{"compound": "GaN (gallium mononitride)", "system": "vacancy-In pair (V_Ga–In_Ga), net magnetization 2 μB (q = +1), 3 μB (q = 0)", "method": "DD-r2SCAN", "remark": "the same atoms are lower as another defect; may be a broken-symmetry spin state; the spin is unsure", "charge-state transition level (0/+) referenced to the VBM [eV]": 1.00, "charge-state transition level (0/+) under the CBM [eV]": 2.69}
{"compound": "Si (elemental silicon)", "system": "C-Pt pair (C_i–Pt_Si), spin-polarized, total moment 1 μB at charge state +1 and 0 μB at charge state 0, not the lowest-energy structure but a metastable one at charge state 0", "method": "r2SCAN", "remark": "the same atoms are lower as another defect; this method missed its lab check", "charge-state transition level (0/+) referenced to the VBM [eV]": 0.20, "charge-state transition level (0/+) under the CBM [eV]": 0.57}
{"compound": "Al4AsSb3", "space_group": "#215", "system": "interstitial Zn, ordered phase of the alloy", "method": "HSE06", "remark": "a lower state may be missing; spin-orbit coupling matters here, and is left out; this method missed its lab check", "charge-state transition level (0/+) referenced to the VBM [eV]": 0.74, "charge-state transition level (0/+) under the CBM [eV]": 0.69}
{"compound": "cubic yttrium(III) oxide", "space_group": "#206", "system": "Ge-F pair (Ge_Y–F_O), minimum-energy configuration at every charge state", "method": "r2SCAN", "remark": "its two charges lie on unlike sites or axes; not checked against measurements", "charge-state transition level (-/0) referenced to the VBM [eV]": 3.85, "rate of change with pressure of E_T − E_V for the (0/-1) level [meV/GPa]": 15, "∂(E_CBM − ε(0/-1))/∂P [meV/GPa]": 12}
{"compound": "monoclinic HfO2", "space_group": "P21/c", "system": "interstitial Fe, net spin 4 μB at charge +2 and 3 μB at charge +1", "method": "HISS", "remark": "this method missed its lab check", "charge-state transition level (+/2+) referenced to the VBM [eV]": 4.09, "charge-state transition level (+/2+) under the CBM [eV]": 2.48}
{"compound": "InGaZnO4 (indium gallium zinc oxide)", "space_group": "#10", "system": "Zn-Sn pair (Zn_Ga–Sn_In), with an ordered cation distribution, In sublattice site surrounded by 6 O at 2.19 Å on average, net spin moment 1 μB when the charge is +1 and 0 μB when it is 0", "method": "HISS", "remark": "this method missed its lab check", "charge-state transition level (0/+) referenced to the VBM [eV]": 0.89, "charge-state transition level (0/+) under the CBM [eV]": 3.15}
{"compound": "beta-gallia", "space_group": "#12", "system": "vacancy-Ti pair (V_O–Ti_Ga), Ga site: 6-fold O coordination, mean distance 2.00 Å, O site: 4-fold Ga coordination, mean distance 2.01 Å, net moment 1 μB (q = +2) and 0 μB (q = +1), metastable geometry for q = +1", "method": "HISS", "remark": "one charge is never the lowest (negative U); it has rearranged away from the named sites; the pair isn't bound at some charges; this method missed its lab check", "charge-state transition level (+/2+) referenced to the VBM [eV]": 3.85, "charge-state transition level (+/2+) under the CBM [eV]": 1.54}
{"compound": "Al3N4Y", "space_group": "#8", "system": "Pt substituting for Al, chemically ordered alloy, 2a site, 4 N neighbors, mean bond length 1.95 Å", "method": "G0W0@r2SCAN + r2SCAN relaxation energies", "remark": "spin-orbit coupling matters here, and is left out; less sure for a partly filled d or f shell; a charge may not be stable; the host's gap may be too narrow; not converged with the cell's size; not checked against measurements", "charge-state transition level (2-/-) referenced to the VBM [eV]": 2.67, "charge-state transition level (3-/2-) referenced to the VBM [eV]": 2.79}
{"compound": "S3SeZn4", "space_group": "#215", "system": "C substituting for Zn, ordered phase of the alloy", "method": "G0W0@r2SCAN + r2SCAN relaxation energies", "remark": "the host's gap may be too narrow; not converged with the cell's size; not checked against measurements", "charge-state transition level (+/2+) referenced to the VBM [eV]": 1.17, "charge-state transition level (2-/-) referenced to the VBM [eV]": 2.86}
{"compound": "tetragonal barium titanium oxide", "system": "Ir substituting for Ba", "method": "G0W0@r2SCAN + r2SCAN relaxation energies", "remark": "the perfect host is probably unstable at 0 K; spin-orbit coupling matters here, and is left out; less sure for a partly filled d or f shell; a charge may not be stable; the host's gap is unsure; not converged with the cell's size; not checked against measurements", "charge-state transition level (3+/4+) referenced to the VBM [eV]": 0.52, "charge-state transition level (2+/3+) referenced to the VBM [eV]": 1.01, "charge-state transition level (0/+) referenced to the VBM [eV]": 2.45, "charge-state transition level (-/0) referenced to the VBM [eV]": 2.45}
{"compound": "Al7BN8", "space_group": "#8", "system": "Mn substituting for Al, chemically ordered alloy, 4b site, 4 N neighbors, mean bond length 1.90 Å", "method": "DD-RSH-CAM", "remark": "less sure for a partly filled d or f shell; a charge may not be stable; the carriers may be the host's own; this method missed its lab check", "charge-state transition level (2-/-) referenced to the VBM [eV]": 5.61, "charge-state transition level (2-/-) under the CBM [eV]": 0.28}
{"compound": "cubic SrTiO3", "space_group": "Pm-3m", "system": "Se on O's site", "method": "HSE06", "remark": "the host's gap is unsure", "charge-state transition level (2+/4+) referenced to the VBM [eV]": 1.55, "charge-state transition level (2+/4+) under the CBM [eV]": 1.78, "charge-state transition level (0/2+) referenced to the VBM [eV]": 1.66, "charge-state transition level (0/2+) under the CBM [eV]": 1.67}
{"compound": "Al3InP4", "space_group": "#215", "system": "Mo substituting for Al, ordered phase of the alloy", "method": "HSE06", "remark": "less sure for a partly filled d or f shell; the host's gap may be too narrow", "charge-state transition level (0/+) referenced to the VBM [eV]": 1.20, "charge-state transition level (0/+) under the CBM [eV]": 1.20, "charge-state transition level (-/0) referenced to the VBM [eV]": 1.95, "charge-state transition level (-/0) under the CBM [eV]": 0.45}
{"compound": "AlN (aluminium nitride)", "system": "N-Sc pair (N_i–Sc_Al), minimum-energy configuration at every charge state", "method": "HSE06", "remark": "not checked against measurements", "charge-state transition level (0/+) referenced to the VBM [eV]": 1.74, "rate of change with pressure of E_T − E_V for the (+1/0) level [meV/GPa]": -9, "∂(E_CBM − ε(+1/0))/∂P [meV/GPa]": 53}
{"compound": "single interstitial Ir atom in a-ZrO2", "system": "mean of per-cell minimum-energy sites", "method": "r2SCAN+rVV10 on r2SCAN geometries", "remark": "not checked against measurements; a learned potential made the glass", "charge-state transition level (+/3+) referenced to the VBM [eV]": 2.01, "charge-state transition level (-/+) referenced to the VBM [eV]": 2.71}
{"compound": "CdTe (cadmium(II) telluride)", "system": "interstitial Si", "method": "G0W0@r2SCAN + r2SCAN+rVV10 relaxation energies", "remark": "a lower state may be missing; spin-orbit coupling matters here, and is left out; not converged with the cell's size; not checked against measurements", "charge-state transition level (0/2+) referenced to the VBM [eV]": 1.21}
{"compound": "θ-aluminium oxide", "space_group": "#12", "system": "Mg-Mg pair (Mg_Al–Mg_Al), minimum-energy configuration at every charge state", "method": "DD-r2SCAN", "remark": "the pair may not be bound; not checked against measurements", "charge-state transition level (-/0) referenced to the VBM [eV]": 1.87, "rate of change with pressure of E_T − E_V for the (0/-1) level [meV/GPa]": -5, "∂(E_CBM − ε(0/-1))/∂P [meV/GPa]": 50}
{"compound": "1T-hafnium(IV) sulfide", "system": "Mo substituting for Hf", "method": "DD-RSH-CAM", "remark": "less sure for a partly filled d or f shell; a charge may not be stable", "charge-state transition level (+/2+) referenced to the VBM [eV]": 0.01, "charge-state transition level (+/2+) under the CBM [eV]": 2.06}
{"compound": "As2Se3 (arsenic(III) selenide)", "space_group": "#12", "system": "interstitial Pt", "method": "r2SCAN+rVV10 with HSE06 band edges", "remark": "a lower state may be missing; spin-orbit coupling matters here, and is left out; less sure for a partly filled d or f shell; a charge may not be stable; this method missed its lab check", "charge-state transition level (2+/4+) referenced to the VBM [eV]": 0.01, "charge-state transition level (2+/4+) under the CBM [eV]": 1.05}
{"compound": "MgSe2Zn", "space_group": "#115", "system": "Pb substituting for Zn, ordered phase of the alloy", "method": "G0W0@r2SCAN + r2SCAN+rVV10 relaxation energies", "remark": "spin-orbit coupling matters here, and is left out; the host's gap may be too narrow; not converged with the cell's size; not checked against measurements", "charge-state transition level (+/2+) referenced to the VBM [eV]": 0.70, "charge-state transition level (0/+) referenced to the VBM [eV]": 1.28}
{"compound": "C (carbon)", "space_group": "#227", "system": "Sn-vacancy complex (V_C–Sn_C), net magnetization 1 μB (q = +1), 2 μB (q = 0)", "method": "HSE06", "charge-state transition level (0/+) referenced to the VBM [eV]": 0.65, "charge-state transition level (0/+) under the CBM [eV]": 4.64}
{"compound": "ordered inverse spinel dizinc stannate", "space_group": "#91", "system": "Ru substituting for Sn", "method": "r2SCAN with HSE06 band edges", "remark": "not converged with the cell's size; less sure for a partly filled d or f shell; the carriers may be the host's own; a charge may not be stable; the host's gap may be too narrow", "charge-state transition level (+/2+) referenced to the VBM [eV]": 0.55, "charge-state transition level (+/2+) under the CBM [eV]": 2.72}
{"compound": "orthorhombic yttrium(III) fluoride", "system": "H substituting for F, 8d lattice site, coordination shell of 3 yttrium and 8 fluorine atoms, mean neighbour distance 2.55 Å", "method": "HSE06", "remark": "the carriers may be the host's own; a charge may not be stable; the host's gap may be too narrow", "charge-state transition level (2-/0) referenced to the VBM [eV]": 9.47, "charge-state transition level (2-/0) under the CBM [eV]": 0.75, "charge-state transition level (3-/2-) referenced to the VBM [eV]": 9.55, "charge-state transition level (3-/2-) under the CBM [eV]": 0.68}
{"compound": "AlGa3P4", "space_group": "#215", "system": "Ru substituting for Al, ordered phase of the alloy", "method": "r2SCAN with HSE06 band edges", "remark": "less sure for a partly filled d or f shell", "charge-state transition level (0/+) referenced to the VBM [eV]": 1.12, "charge-state transition level (0/+) under the CBM [eV]": 1.16, "charge-state transition level (-/0) referenced to the VBM [eV]": 1.48, "charge-state transition level (-/0) under the CBM [eV]": 0.81}
{"compound": "alpha-quartz SiO2", "space_group": "P3221", "system": "Ga on Si's site next to N on O's site, in its lowest form at each charge", "method": "r2SCAN", "remark": "its two charges lie on unlike sites or axes; not checked against measurements", "charge-state transition level (0/+) referenced to the VBM [eV]": 0.84}
{"compound": "InAl3As4", "space_group": "P-43m", "system": "interstitial B, an ordered alloy", "method": "G0W0@r2SCAN + r2SCAN relaxation energies", "remark": "a lower state may be missing; a charge may not be stable; not converged with the cell's size; not checked against measurements", "charge-state transition level (0/+) referenced to the VBM [eV]": 1.65, "charge-state transition level (-/0) referenced to the VBM [eV]": 1.56}
{"compound": "O interstitial in 1:3:2 (In:Ga:Zn) amorphous In-Ga-Zn oxide", "system": "site whose relaxed q = 0 state is a peroxy group, bonds in Å: first O to Ga 1.88 and Zn 2.05, second O to Zn 2.13 and In 2.21", "method": "r2SCAN", "remark": "a learned potential made the glass; not checked against measurements, and a related check on crystals missed; one site in one model; includes a lasting rearrangement of the glass", "charge-state transition level (2-/0) referenced to the VBM [eV]": 0.72}
{"compound": "β-trisilicon tetranitride", "space_group": "#176", "system": "vacancy-O pair (V_N–O_N), on N bonded to 3 Si at 1.73 Å on average and N bonded to 3 Si at 1.74 Å on average, magnetization 0 μB per cell at charge 0 and 1 μB per cell at charge -1, not the lowest-energy form at charge 0", "method": "r2SCAN", "remark": "this method missed its lab check", "charge-state transition level (-/0) referenced to the VBM [eV]": 2.60, "charge-state transition level (-/0) under the CBM [eV]": 2.39}
{"compound": "zircon-type hafnium(IV) silicate", "system": "Pd substituting for Si", "method": "r2SCAN with HSE06 band edges", "remark": "less sure for a partly filled d or f shell; an unsure finite-size correction; the host's gap may be too narrow", "charge-state transition level (4-/3-) referenced to the VBM [eV]": 5.73, "charge-state transition level (4-/3-) under the CBM [eV]": 1.51}
{"compound": "iron interstitial in methylated silica glass (SiCOH) with two methyls per three silicon atoms", "system": "mean of per-cell minimum-energy sites", "method": "HSE06 on r2SCAN geometries", "remark": "not checked against measurements; the glass is a bond-switching model", "charge-state transition level (+/2+) referenced to the VBM [eV]": 2.88, "charge-state transition level (0/+) referenced to the VBM [eV]": 4.18, "charge-state transition level (-/0) referenced to the VBM [eV]": 5.94}
{"compound": "rock-salt PbSe", "space_group": "Fm-3m", "system": "interstitial Cu", "method": "HSE06 + a hydrogenic model with r2SCAN's band mass", "remark": "a lower state may be missing; spin-orbit coupling matters here, and is left out; less sure for a partly filled d or f shell; this method missed its lab check", "charge-state transition level (0/+) referenced to the VBM [eV]": 0.72, "charge-state transition level (0/+) under the CBM [eV]": 0.00}
{"compound": "anatase (titanium(IV) oxide)", "system": "Cr substituting for Ti, net magnetization 1 μB (q = +3), 2 μB (q = +2)", "method": "HISS", "remark": "the same atoms are lower as another defect; the spin is unsure; the host itself traps this carrier about as well; this method missed its lab check", "charge-state transition level (2+/3+) referenced to the VBM [eV]": 0.59, "charge-state transition level (2+/3+) under the CBM [eV]": 3.88}